Computed values

SOGGA run on InAgNi4 (F-43m, no. 216), neutral antisite silver on the indium sublattice, supercell size: 24 atoms, reference: pure elements (remark: doubtful: it includes the strain energy of another functional's geometry) finished: formation energy = 0.98 eV
rVV10 run on La2ScAlO6 (P21/c), Lu substituting for Sc, 1 in 4 (remark: doubtful: it includes the strain energy of another functional's geometry) finished: substitution energy E_sub = 0.71 eV
MS0 run on VPt2S4Te2 (C2/m), sheet, 1 layer finished: theoretical E_gap = 0.00 eV
HSE run on Ga3Al3N4P2 (P-4m2), C substituting for P, 1 in 8 finished: theoretical largest Eg near the Fermi energy = 0.903 eV, theoretical electronic gap between occupied and empty levels = 0.000 eV
MS1 run on BiCuCa (Pnma, no. 62) (remark: doubtful: it includes the strain energy of another functional's geometry) finished: formation energy per atom = -0.50 eV atom⁻¹
SCAN+rVV10 run on SnCoCu2Se4 (I-42m, no. 121) finished: largest atomic spin magnetic moment = 2.325 μB
r²SCAN run on (010)-oriented Mo2W3V3 surface (Immm, no. 71), 8.7 Å thick finished: electron work function = 4.74 eV
r²SCAN run on Fe2PtNi (I4/mmm), neutral Fe vacancy, 32-atom cell, from the pure elements finished: formation energy = 1.70 eV